[r2SCAN+rVV10] perovskite-type BaTiO3 in which tin replaces 6 of the titanium atoms in 8 formula units, 1 SQS cell, stress = 0 (remark: not checked against measurements): energy with respect to 0.25 BaTiO3 + 0.75 BaSnO3 in their perovskite phases = -3.2 meV per formula unit